First-principles data

| Crystal | Symmetry | System | Method | Remark | Electron effective mass m* [m₀] | experiment |
|---|---|---|---|---|---|---|
| InGaN$_2$ | R3m, rhombohedral | - | DFT (r2SCAN) | - | 0.07 | - |
| TiS$_2$ (titanium disulphide) | Pca2$_1$, orthorhombic | - | DFT (r2SCAN) | - | 1.15 | TiS2 (C6, P-3m1): electron mass = 1.5 m_e (single crystal, 9e+20 carriers per cm³, 298 K, n-type, Ti-rich) |
| O3-NaRhO2 | R-3m | +3% biaxial strain in the (0001) plane, other dimensions held | DFT (PBEsol) | - | 0.92 | - |
| CaPbTi2O6 | Pmm2 | - | DFT (LDA) | doubtful | 0.94 | - |
| MgHfSi$_2$O$_7$ | C2, monoclinic | uniaxial [010] strain of +3%, laterally clamped | DFT (PBE) | - | 0.62 | - |
| Mg$_2$HgSeTe$_2$ | I$\bar{4}$m2, tetragonal | - | PBEsol+D3 | - | 0.10 | - |
| Sc$_3$InO$_6$ | R3, rhombohedral | - | mBJ | - | 2.48 | - |
| InAlSeTe | P3m1 | - | GLLB-SC | - | 0.16 | - |
| Sn$_2$GeSiN$_4$ | Pmc2$_1$, orthorhombic | - | DFT (LDA) | - | 0.29 | - |
| Cd$_2$SnMgO$_4$ | Pmm2, orthorhombic | - | PBE+U | - | 0.62 | - |
| SnGeS4 | P2/m | +2.25% shear strain between [010] and [001] | PBE+D3(BJ) | - | 0.45 | - |
| ScInO3 | C2/m | on the lattice of GaInO3 | DFT (PBEsol) | - | 0.44 | - |